First-principles data

α-PbO2-type TiO2 with 1 Sc for Ti and 1 Sb for Ti in 16 formula units, lowest arrangement found, stress-free
functional: DFT-PBEsol
remark: the same calculation in r2SCAN+rVV10 missed its lab check; these methods wrongly put other TiO2 phases below rutile; the α-PbO2-type cell's phonons weren't tested
energy relative to the rutile phase: -22.7 meV per formula unit

α-PbO2-structured TiO2 with 2 Y_Ti and 1 W_Ti substitutions in 16 formula units, stress-free, lowest-energy arrangement identified
functional: DFT (LDA)
remark: the same calculation in r2SCAN+rVV10 missed its lab check; the rutile cell can't hold a distortion that may lower it; the α-PbO2-type cell is partly reconstructed; these methods wrongly put other TiO2 phases below rutile; the α-PbO2-type cell's phonons weren't tested
energy relative to the rutile phase: -78.0 meV per formula unit

Pb/Ta co-substituted anatase TiO2 with 1 Pb and 2 Ta on the Ti sublattice per 16 f.u., stress-free, lowest-energy arrangement identified
functional: DFT (LDA)
remark: the same calculation in r2SCAN+rVV10 missed its lab check; the rutile cell can't hold a distortion that may lower it; these methods wrongly put other TiO2 phases below rutile
energy relative to the rutile phase: -24.3 meV per formula unit

α-PbO2-type TiO2 supercell (8 formula units) containing 1 Er_Ti and 1 F_O substitutional defects, stress-free, lowest-energy arrangement identified
functional: HSE06 on r2SCAN+rVV10 geometries
remark: the same calculation in r2SCAN+rVV10 missed its lab check; the frozen 4f shell biases this method; these methods wrongly put other TiO2 phases below rutile; the α-PbO2-type cell's phonons weren't tested
energy relative to the rutile phase: -11.6 meV per formula unit

α-PbO2-type TiO2 with 1 Sr for Ti and 2 Ta for Ti in 16 formula units, lowest arrangement found, stress-free
functional: DFT (LDA)
remark: the same calculation in r2SCAN+rVV10 missed its lab check; the rutile cell can't hold a distortion that may lower it; the α-PbO2-type cell is partly reconstructed; these methods wrongly put other TiO2 phases below rutile; the α-PbO2-type cell's phonons weren't tested
energy relative to the rutile phase: -70.3 meV per formula unit

α-PbO2-structured TiO2 with 1 Mg_Ti and 1 W_Ti substitutions in 16 formula units, stress-free, lowest-energy arrangement identified
functional: DFT (LDA)
remark: the same calculation in r2SCAN+rVV10 missed its lab check; these methods wrongly put other TiO2 phases below rutile; the α-PbO2-type cell's phonons weren't tested
energy relative to the rutile phase: -8.9 meV per formula unit